Simulation summary

Formula; Space group; Method; Atomic volume [Å3/atom]
orthorhombic Mg2Al5In; C222; PET-OMat-S (machine-learned potential); 19
monoclinic Pt2AuCu2; C2/m; rev-vdW-DF2; 15